Calculated properties

trigonal MoNb3C2N2 (P3m1, #156)
functional: WC
calculated band gap: 0.00 eV

orthorhombic Zr2PdSi2 (zirconium palladium silicide) (Immm, #71)
functional: LAK
density of states within about 0.2 eV of the Fermi level: 0.538 states/eV per atom

hexagonal Co-Pd-Cu compound Co4PdCu (P-6, #174)
functional: r²SCAN
net magnetic moment: 1.28 μB/atom

trigonal Na2TiN2 (sodium titanium nitride) (P-3m1, #164)
functional: PBEsol
density of states within about 0.2 eV of the Fermi level: 0.248 states/eV per atom
shear modulus (Hill average): 20.66 GPa
Young's modulus (Hill average): 53.81 GPa
elastic constant C11: 185.6 GPa
elastic constant C12: 47.33 GPa
elastic constant C13: 7.28 GPa